Within RPBE//rev-vdW-DF2, the reaction Sc(N(CH3)2)2* + H* → Sc(N(CH3)2)* + HN(CH3)2* on Al/Sc-terminated Al3Sc(111) (remark: the saddle is only one stage's, and another may be higher; DFT didn't follow the whole path) is found to have an Ea relative to separately adsorbed reactants of 0.92 eV.

Within rev-vdW-DF2, CH₃C(CH)O* + O* -> CH₃C(C)O* + OH* on Ni (111) (remark: this method missed its lab check) is found to have an Ea relative to separately adsorbed reactants of 1.28 eV.